Computed values

DFT (r2SCAN) run on Zr2O in P312 finished: atomic volume = 16 Å3/atom
DD-RSH-CAM with spin-orbit coupling run on WO3 in P21/c finished: computed energy by which the lowest direct gap exceeds the band gap with the DD-RSH-CAM functional = 0.00 eV
DFT (r2SCAN) run on L12 Pt3Ag in Pm-3m (remark: with spin-orbit coupling) finished: decomposition energy (negative if stable) = 56 meV atom⁻¹
DFT (r2SCAN) run on scheelite-type yttrium arsenate in I4_1/a finished: computed bandgap energy = 4.9 eV
hybrid DFT (HSE06) run on CrInCdS4 in Imma finished: computed bandgap energy = 2.4 eV
DFT (r2SCAN) run on Cu2CaS2 in P-3m1 finished: computed direct gap E_g^dir = 1.63 eV
r2SCAN+rVV10 run on CaCu5-type Pt5Sr (10-10) finished: work function φ = 3.3 eV
DFT (r2SCAN) run on ZrRh2Si (021) in Pnma finished: surface energy γ = 2.2 J/m2